Simulation summary

When RbLuSe2 (R-3m, rhombohedral) (+2.25% [11-20]/[1-100] shear strain) is calculated with SevenNet-0 (machine-learned potential) (remark: without LO-TO splitting), the highest-frequency Γ mode without LO–TO splitting is 159 cm^-1.

We ran revTPSS on IrPtSi2 (P2_1/m, monoclinic) (-1.5% biaxial strain parallel to (001)) and found that its D(E) averaged from about 0.2 eV below to about 0.2 eV above EF is 0.130 states/eV per atom.

When Li2In3Sn2Pb (Pmmm, orthorhombic) (+1.5% biaxial strain parallel to (001)) is calculated with PBE, the density of states at the Fermi level is 0.443 states/eV per atom and the mean biaxial stress (tension positive) is 0.140 GPa.

When Rb2PtF6 (P-3m1) (+1.5% shear strain between [11-20] and [1-100]) is calculated with PBE, the softest optical mode frequency at q = 0 (negative if unstable) is 49.89 cm^-1, the mean clamped-ion dielectric constant is 2.329 and the mean long-wavelength refractive index is 1.526. Measurements on unstrained Rb2PtF6 (P-3m1) find a refractive index of 1.508 (single crystal, least principal value).

When silver antimony diselenide (AgSbSe2) (P3m1, trigonal) (at 6 GPa) is calculated with HSE06, the calculated minimum vertical band gap is 0.642 eV.

When ordered ZrGe0.5Si0.5O4 (I-4, tetragonal) (under uniaxial strain of -0.8% in the [100] direction) is calculated with PBE, the volume is 10.4 Å³/atom.

When KLiNbCl6 (F-43m, cubic) is calculated with PBEsol, the D(E) averaged from about 0.2 eV below to about 0.2 eV above EF is 0.776 states/eV per atom.

We ran SevenNet-0 (machine-learned potential) on ordered NbAs0.75P0.25 (P1, triclinic) (ordered P1 structure with 38% unlike-atom pairs) and found that its formation enthalpy is -0.70 eV per atom.

We ran PBEsol on HfNbNO3 (P2_1, monoclinic) (-0.5% biaxial strain parallel to (001)) and found that its volume is 10.9 Å³/atom.

When ordered Mg0.25Cd0.5Zn0.25O (P3m1, trigonal) (+2.4% biaxial strain parallel to (10-10)) is calculated with PBEsol, the volume is 14.2 Å³/atom.

When Fe2Mn (I4/mmm, tetragonal) (under uniaxial strain of -1.5% in the [110] direction) is calculated with PBEsol (remark: doubtful), the strain averaged over the two transverse directions is 0.681 %.

When InScAl4N6 (Cm, monoclinic) is calculated with PBEsol, the me* is 0.29 m_0.